Simulation summary

transition-state theory on HSE06-D3(BJ)//r2SCAN+rVV10 with a CCSD(T) cluster correction predicts that the etch step (*O)SiF3 + Cl(g) → *O• + SiClF3(g) (Cl• breaking the last Si-O back bond, from the Si side; once the site has reacted with 1 HF) on (0001) surface of α-quartz SiO2 with 9.7 F per nm² (in-plane supercell area: 1.44 nm2) (remark: this method missed its lab check on barriers; semilocal DFT tends to lower or remove radicals' barriers; without the halogen atom's spin-orbit coupling) has a log10 of the rate in s⁻¹ at which a free site reacts over the barrier with the gas at 1 Torr, 25 °C of -28.0, a log10 of the rate in s⁻¹ at which a free site reacts over the barrier with the gas at 1 Torr, 250 °C of -14.2 and a log10 of the rate in s⁻¹ at which a free site reacts over the barrier with the gas at 1 Torr, 600 °C of -6.8.